First-principles data

- Ti2Ga in Cmcm, (001)-oriented surface, 4.5 Å thick film: DFT-HSE06 E_vac − EF 4.5 eV
- SrPdP in P63/mmc: DFT-HSE06 calculated electronic band gap 0.0 eV
- MnPd4Al5 in P4/mmm: PET-OMat-S (machine-learned potential) heat of formation -0.7 eV atom⁻¹
- lanthanum diantimonide in P4/nmm, (100)-oriented surface, 13.6 Å thick film: DFT-HSE06 calculated electronic band gap 0.0 eV; vs expt.: bulk LaSb2 (Cmce): band gap 0 eV (a metal, no gap)